DFT results

| compound | case | functional | result |
|---|---|---|---|
| gaseous [B(SMe)3]2 | - | PBE0-D3(BJ) | permanent electric dipole moment 0.01 D; highest occupied molecular orbital eigenvalue, ε_HOMO -6.66 eV; calculated HOMO-LUMO energy gap 6.27 eV; zero-point vibrational correction 646.1 kJ mol⁻¹; S°_298 653 J/(mol K); wavenumber of the strongest IR-active mode in the harmonic approximation 944 cm-1 |
| Ta–Os pair (neutral atoms, isolated) | lowest electronic state found, positive if the Os end is positive | scalar-relativistic r2SCAN | dipole moment at R = 0.45 Å -1.15 D; dipole moment at R = 0.5 Å -1.23 D; dipole moment at R = 0.6 Å -1.40 D; dipole moment at R = 0.7 Å -5.15 D; dipole moment at R = 0.8 Å -3.15 D; dipole moment at R = 0.9 Å -2.75 D |
| gaseous Ti(CH2tBu)Cl3 | - | PBE0-D3(BJ) | permanent electric dipole moment 2.45 D; highest occupied molecular orbital eigenvalue, ε_HOMO -8.15 eV; calculated HOMO-LUMO energy gap 5.19 eV; zero-point vibrational correction 400.0 kJ mol⁻¹; S°_298 483 J/(mol K); wavenumber of the strongest IR-active mode in the harmonic approximation 498 cm-1 |
| O–Bi pair (neutral atoms, isolated) | lowest electronic state found, positive if the Bi end is positive | scalar-relativistic r2SCAN | dipole moment at R = 0.5 Å 1.87 D; dipole moment at R = 0.6 Å 2.68 D; dipole moment at R = 0.7 Å -0.65 D; dipole moment at R = 0.8 Å -0.89 D; dipole moment at R = 0.9 Å -3.72 D; dipole moment at R = 1 Å -2.51 D |